{"formula": "bare tetragonal SrTiO3(001), SrO-ended", "case": "ordered monolayer of the amine C4H11N (R-NH2 → RNH2*, R = butyl)", "xc": "optB88-vdW on rev-vdW-DF2 geometries", "remark": "not checked against measurements; a small difference, which magnifies errors", "reaction energy per added molecule (on going from 3.30 to 4.95 per nm², negative if favourable) [eV]": -1.1}